crystal  symmetry  functional  cell volume per atom [Å³ per atom]
WSiGe  P3212  DFT (PBEsol)  14
CsPbBrCl2  P4/mmm  PET-OMat-S (machine-learned potential)  40